Simulation summary

According to DFT (r2SCAN), monoclinic In<sub>2</sub>GeO<sub>2</sub> (space group No. 10) has a ρ<sub>calc</sub> of 5.75 g/cm³, a signed distance to the hull of all other phases (positive above) of 10 meV per atom and a cohesive energy of 4.10 eV atom⁻¹.

According to DFT (r2SCAN), orthorhombic LiBH<sub>4</sub> has a ρ<sub>calc</sub> of 0.70 g/cm³, a signed distance to the hull of all other phases (positive above) of -63 meV per atom and a cohesive energy of 3.23 eV atom⁻¹. Experiment gives it a density of 0.666 g/cm³.